Q: What does DFT-r2SCAN give for the point defect N_i in Ta (tantalum metal) (Im-3m, No. 229) (under 1 bar each of NH3 and H2, if no compound forms) (remark: this method missed its lab check on heats of solution; beyond the dilute limit, so only a formal value)?
A: The common logarithm of the equilibrium N-to-host atom ratio in solid solution at 100 °C is 32.3, the common logarithm of the equilibrium N-to-host atom ratio in solid solution at 400 °C is 18.7 and the common logarithm of the equilibrium N-to-host atom ratio in solid solution at 800 °C is 12.5.

Q: What does RPBE on rescaled r2SCAN geometries give for the point defect N_i in PtAl2 (platinum dialuminide) (Fm-3m, No. 225) (under 1 bar of N2, if no compound forms) (remark: not checked against measurements; the lowest interstitial has a host atom off its site, which may take a high barrier to reach; in the undisturbed crystal it would dissolve less, bind to vacancies much more strongly and perhaps move faster)?
A: The common logarithm of the equilibrium N-to-host atom ratio in solid solution at 100 °C is -15.9, the common logarithm of the equilibrium N-to-host atom ratio in solid solution at 400 °C is -10.3 and the common logarithm of the equilibrium N-to-host atom ratio in solid solution at 800 °C is -7.7.